Simulation summary

clean TiN (100) facet, reaction Ru(chd)(CO)3 → C9H7O3Ru* + H* (by C-H scission, on the surface's metal atoms; Ru(chd)(CO)3 = tricarbonyl(1,3-cyclohexadiene)ruthenium) at a full inhibitor layer of acetic acid (bound by AcOH → C2H3O2* + ½ H2; 5.6 per nm²), supercell area of 1.78 nm² / rev-vdW-DF2//r2SCAN+rVV10 (remark: not checked against measurements; from a constrained structure, not a true saddle) / energy of the transition state with respect to the separated reactants: 3.79 eV / shift of the transition-state energy by the inhibitor, inhibited less uninhibited surface, each at its best site: 3.65 eV